DFT results

formula	system	theory	remark	result
pyridine adsorbed on Ge(100)-(2×1), with one SH and one H on each dimer, and every SH on the same side of the row	coverage 0.78 per nm², reacted: C5H6N (with H from the surface, unbound)	ωB97M-V//r2SCAN+rVV10	not checked against measurements; other products may be lower	reactive adsorption energy E_ads vs. gas-phase adsorbate (more negative = stronger binding) -0.60 eV
CH2CH2I adsorbed on Mo(110) precovered with 10.7 CO per nm²	1.12 nm² cell	r2SCAN+rVV10//rev-vdW-DF2	the same calculation in rev-vdW-DF2 missed its lab check on clean surfaces	E_form (ref. CH4(g), HI(g), H2(g)) 2.02 eV
amorphous In-Ga-Zn-O (In:Ga:Zn = 2:1:3)	O atom (bonded to 4 Zn; 2.93 Å from the defect) at an O vacancy holding one H (charge +1; as H on metal; the missing O was bonded to 2 In and 2 Zn; nearest metals Zn at 1.8 Å, In at 2.0 Å, In at 2.5 Å, Zn at 2.7 Å and In at 3.5 Å)	r2SCAN meta-GGA	such values missed their lab check; a learned potential made the glass	¹⁷O NMR quadrupolar coupling parameter C_Q 1.16 MHz; η (EFG) 0.47
GaEt3 adsorbed on bare GaAs(110)	coverage 0.74 per nm², intact	r2SCAN+rVV10	at best metastable, as a reacted form is lower in r2SCAN+rVV10	substrate deformation energy E_def,sub 0.24 eV; adsorbate deformation energy 0.56 eV; ΔE_int of the deformed adsorbate and slab -2.09 eV; Ec^nl contribution to E_ads -0.55 eV